First-principles data

formula, symmetry, theory, E_form [eV per atom]
NaLi3Sr2Te4, Cm, DFT (r2SCAN), -1.5